DFT results

At the r2SCAN level, cleavage through a sheet of Nb on Ru sites in the (0001) plane of Ru [#194] (Γ_Nb = 3.95 nm⁻² (1 per 4 primitive 2D cells), cell charge q = 0, cleaved between atomic planes spaced by 2.13 Å) (remark: this method missed its lab check) shows an E_seg per Nb atom (bulk → relaxed cleavage surface, negative values weaken cohesion) of -0.20 eV and a relaxed (W_sep − W_sep,pure)/W_sep,pure of -2.2 %. According to RPBE on rescaled r²SCAN geometries, cleavage through a sheet of Nb on Co sites in the (111) plane of CoSi2 [#225] (fluorite lattice, Nb sheet at 2.05 per nm² = 1 per 4 2D primitive cells, neutral cell, interplanar spacing at the cut 1.53 Å, Si termination on both cleaved faces) (remark: not checked against measurements) has an E_seg per Nb atom (bulk → relaxed cleavage surface, negative values weaken cohesion) of -1.00 eV, a relaxed (W_sep − W_sep,pure)/W_sep,pure of -12.1 % and a relaxed work of separation W_sep (both surfaces combined) of 2.31 J/m².